With RPBE, we obtain for an O vacancy in the near-interface region of SiO2 on polar-face Al0.25Ga0.75N (1.1 Å into the amorphous SiO2 from interface 2, the N face, (000-1), of Al0.25Ga0.75N against SiO2, total charge 0, reaction: Si-Si + H2O → Si-OH + H-Si) (remark: one path at one site in one model; the bonds that change differ from those named; an end point may not be fully relaxed; more than one step, with one saddle converged; not checked against measurements) an ETS relative to neutral site + H2O(g) of 2.40 eV.